GAM predicts that Co<sub>5</sub>Pd<sub>2</sub> (Immm) (spins ferromagnetic) has a magnetic moment of 1.38 μB per atom.

B3PW91 gives Mg4CoSTe4 (I-4) a magnetic moment of 0.30 μB per atom.

DFT-PBEsol gives Co<sub>8</sub>Mn<sub>4</sub>Ta<sub>3</sub>V (Pm-3m) a magnetic moment of 1.44 μB per atom.

DFT-PBEsol predicts that manganese aluminum boride MAB phase (spins parallel) has a magnetic moment of 0.12 μB per atom.